Calculated properties

When Al₃Co₂Ti₃ in P-62m is calculated with EAM (force field) (remark: doubtful: it relaxed to a cell whose proportions differ from the given one's by over 8%), the lowest optical phonon at the zone centre (negative if imaginary) is 62.31 cm⁻¹.
When Au₅Pd₇ in C2/m is calculated with GGA-PBEsol, the lowest optical phonon at the zone centre (negative if imaginary) is 47.08 cm⁻¹.